{"compound": "TiMo3", "space_group": "Immm, no. 71", "method": "hybrid DFT (HSE06)", "density of states N(E) averaged over approximately E_F ± 0.2 eV [states/eV per atom]": 0.496, "average Fermi velocity [10⁵ m/s]": 5.787}
{"compound": "Zr6VGa2", "space_group": "P-62m, no. 189", "method": "DFT (r2SCAN)", "remark": "doubtful: it relaxed to a cell whose proportions differ from the given one's by over 8%", "density of states N(E) averaged over approximately E_F ± 0.2 eV [states/eV per atom]": 0.900, "Voigt–Reuss–Hill shear modulus [GPa]": 37.60, "Hill-averaged Young's modulus [GPa]": 100.9, "second-order elastic constant C11 [GPa]": 161.7, "second-order elastic constant C12 [GPa]": 70.85, "second-order elastic constant C13 [GPa]": 96.76}
{"compound": "TaNbWSi6", "space_group": "Fmm2", "system": "(100) surface, 9.2 Å film", "method": "hybrid DFT (HSE06)", "density of states N(E) averaged over approximately E_F ± 0.2 eV [states/eV per atom]": 0.266}
{"compound": "WReS3Se", "space_group": "Cm, no. 8", "system": "2D sheet, 2 monolayers", "method": "HISS+SOC", "density of states N(E) averaged over approximately E_F ± 0.2 eV [states/eV per atom]": 0.325}
{"compound": "ScRu2Ga2 (100) surface", "space_group": "P4/mbm, no. 127", "system": "film thickness 14.1 Å", "method": "r2SCAN+SOC", "density of states N(E) averaged over approximately E_F ± 0.2 eV [states/eV per atom]": 0.446}
{"compound": "TiTaW (11-20) surface", "space_group": "P3m1, no. 156", "system": "film thickness 9.0 Å", "method": "r2SCAN+D3(BJ)", "density of states N(E) averaged over approximately E_F ± 0.2 eV [states/eV per atom]": 1.047}
{"compound": "Ca3Zn2Si4", "space_group": "C2/m, no. 12", "method": "HISS", "density of states N(E) averaged over approximately E_F ± 0.2 eV [states/eV per atom]": 0.189}
{"compound": "Mn3Sn2", "system": "(10-11) surface slab, thickness ≈ 9 Å, Si substituted for the outermost Sn", "method": "DFT (r2SCAN)", "remark": "doubtful: the result may owe much to the strain of another method's geometry", "density of states N(E) averaged over approximately E_F ± 0.2 eV [states/eV per atom]": 0.708, "spin polarization ratio near the Fermi energy [%]": -15.65, "highest spin magnetic moment among all atomic sites [Bohr magnetons]": 3.514}
{"compound": "SrNi4In2 (101) surface", "space_group": "I4/mcm, no. 140", "system": "film thickness 13.8 Å", "method": "BEEF-vdW", "density of states N(E) averaged over approximately E_F ± 0.2 eV [states/eV per atom]": 0.840}
{"compound": "BaIrRh2In4 (10-10) surface", "space_group": "R-3m, no. 166", "system": "film thickness 5.2 Å", "method": "hybrid DFT (HSE06)", "density of states N(E) averaged over approximately E_F ± 0.2 eV [states/eV per atom]": 0.338}
{"compound": "Pt2PdB (110) surface", "space_group": "Cmcm, no. 63", "system": "film thickness 9.7 Å", "method": "mBEEF", "density of states N(E) averaged over approximately E_F ± 0.2 eV [states/eV per atom]": 0.584}
{"compound": "ZrRhZnIn", "space_group": "F-43m, no. 216", "method": "SG4", "density of states N(E) averaged over approximately E_F ± 0.2 eV [states/eV per atom]": 0.438, "average Fermi velocity [10⁵ m/s]": 2.754}
{"compound": "IrRhNi2 (100) surface", "space_group": "I-4m2, no. 119", "system": "film thickness 3.6 Å", "method": "DFT (r2SCAN)", "density of states N(E) averaged over approximately E_F ± 0.2 eV [states/eV per atom]": 1.851}
{"compound": "TiTaNb3", "space_group": "C2/m, no. 12", "method": "r2SCAN+SOC", "density of states N(E) averaged over approximately E_F ± 0.2 eV [states/eV per atom]": 1.425}
{"compound": "TiMnIrZn", "space_group": "F-43m, no. 216", "method": "DFT (PBEsol)", "density of states N(E) averaged over approximately E_F ± 0.2 eV [states/eV per atom]": 1.030, "average Fermi velocity [10⁵ m/s]": 1.614, "spin polarization ratio near the Fermi energy [%]": -87.63, "Voigt–Reuss–Hill shear modulus [GPa]": 73.24, "Hill-averaged Young's modulus [GPa]": 195.5, "second-order elastic constant C11 [GPa]": 241.2}
{"compound": "YScIrNi (110) surface", "space_group": "F-43m, no. 216", "system": "film thickness 6.9 Å", "method": "hybrid DFT (HSE06)", "remark": "doubtful", "density of states N(E) averaged over approximately E_F ± 0.2 eV [states/eV per atom]": 0.575}
{"compound": "La4ZnAl2", "space_group": "R-3m, no. 166", "method": "HISS", "density of states N(E) averaged over approximately E_F ± 0.2 eV [states/eV per atom]": 0.778}
{"compound": "Rh3Si", "space_group": "I4/mcm", "system": "(101) surface, 10.8 Å film", "method": "hybrid DFT (HSE06)", "density of states N(E) averaged over approximately E_F ± 0.2 eV [states/eV per atom]": 0.559}
{"compound": "Mg4IrPtAl2 (11-20) surface", "space_group": "P-6m2, no. 187", "system": "film thickness 8.6 Å", "method": "DFT (PBEsol)", "density of states N(E) averaged over approximately E_F ± 0.2 eV [states/eV per atom]": 0.571}
{"compound": "ZrMnGe", "system": "(001) film, about 14 Å thick (on the ordered crystal's own axes), with Hf for the outermost Zr", "method": "DFT (r2SCAN)", "density of states N(E) averaged over approximately E_F ± 0.2 eV [states/eV per atom]": 0.592, "spin polarization ratio near the Fermi energy [%]": -9.87, "highest spin magnetic moment among all atomic sites [Bohr magnetons]": 2.675}
{"compound": "Pd2NiTe2", "space_group": "Ibam", "system": "(010) surface, 16.9 Å film", "method": "DFT (r2SCAN)", "density of states N(E) averaged over approximately E_F ± 0.2 eV [states/eV per atom]": 0.530}
{"compound": "Nb2Au", "space_group": "P4/nmm", "method": "r2SCAN+rVV10", "density of states N(E) averaged over approximately E_F ± 0.2 eV [states/eV per atom]": 0.769}
{"compound": "NbNi4Al5", "space_group": "P4/mmm, no. 123", "method": "hybrid DFT (HSE06)", "density of states N(E) averaged over approximately E_F ± 0.2 eV [states/eV per atom]": 0.283}
{"compound": "TaPt3Ni", "space_group": "C2/c, no. 15", "method": "SOGGA", "density of states N(E) averaged over approximately E_F ± 0.2 eV [states/eV per atom]": 0.907}
{"compound": "Ca3Ag2Ge4 (010) surface", "space_group": "C2/m, no. 12", "system": "film thickness 8.7 Å", "method": "hybrid DFT (HSE06)", "density of states N(E) averaged over approximately E_F ± 0.2 eV [states/eV per atom]": 0.383}
{"compound": "Sc3CoIn2", "space_group": "P4/mmm", "system": "(110) surface, 4.5 Å film", "method": "DFT (PBEsol)", "density of states N(E) averaged over approximately E_F ± 0.2 eV [states/eV per atom]": 0.790, "highest spin magnetic moment among all atomic sites [Bohr magnetons]": 0.000}
{"compound": "MoRu2", "system": "(0001) surface slab, thickness ≈ 13 Å, Fe substituted for the outermost Ru", "method": "DFT (PBEsol)", "density of states N(E) averaged over approximately E_F ± 0.2 eV [states/eV per atom]": 1.416, "spin polarization ratio near the Fermi energy [%]": -47.80, "highest spin magnetic moment among all atomic sites [Bohr magnetons]": 2.567}
{"compound": "Ru4Ni3 (001) surface", "space_group": "C2/m, no. 12", "system": "film thickness 22.8 Å", "method": "hybrid DFT (HSE06)", "density of states N(E) averaged over approximately E_F ± 0.2 eV [states/eV per atom]": 0.676}
{"compound": "Sc4PtIn3 (110) surface", "space_group": "P4/mmm, no. 123", "system": "film thickness 9.1 Å", "method": "DFT (r2SCAN)", "remark": "doubtful", "density of states N(E) averaged over approximately E_F ± 0.2 eV [states/eV per atom]": 0.559}
{"compound": "V5Ru2 (100) surface", "space_group": "C2/m, no. 12", "system": "film thickness 9.3 Å", "method": "optB88-vdW", "density of states N(E) averaged over approximately E_F ± 0.2 eV [states/eV per atom]": 1.082}
{"compound": "Ti3Ga (111) surface", "space_group": "Pm-3m, no. 221", "system": "film thickness 6.9 Å", "method": "DFT (r2SCAN)", "density of states N(E) averaged over approximately E_F ± 0.2 eV [states/eV per atom]": 1.731}
{"compound": "Pd8GaGe2 (001) surface", "space_group": "Immm, no. 71", "system": "film thickness 11.6 Å", "method": "DFT (r2SCAN)", "density of states N(E) averaged over approximately E_F ± 0.2 eV [states/eV per atom]": 0.407}